Simulation summary

At the rev-vdW-DF2//r2SCAN+rVV10 level, HfCl4 at the CH3-terminated Si(111) surface, one CH3 per topmost Si (intact molecule, surface coverage 0.87 nm^-2) (remark: not checked against measurements) shows an E_ad (negative values indicate attraction to the surface) of -0.33 eV.
According to ωB97M-V//r2SCAN+rVV10, AlH3(NEtMe2) adsorbed on α-cristobalite SiO2(101) with 4.9 single silanols per nm² (intact molecule, surface coverage 0.61 nm^-2) (remark: the same calculation in r2SCAN+rVV10 missed its lab check) has an E_ad (negative values indicate attraction to the surface) of -0.84 eV.
According to ωB97M-V//r2SCAN+rVV10, SiH2 adsorbed on the clean m-HfO2(-111) surface (intact molecule, surface coverage 0.76 nm^-2) (remark: not checked against measurements; a bond of the surface opens) has an E_ad (negative values indicate attraction to the surface) of -1.64 eV.
At the rev-vdW-DF2//r2SCAN+rVV10 level, acetic acid adsorbed on bare α-Al2O3(0001) (intact molecule, surface coverage 0.73 nm^-2) (remark: at best metastable, as a reacted form is lower in r2SCAN+rVV10) shows an E_ad (negative values indicate attraction to the surface) of -1.51 eV.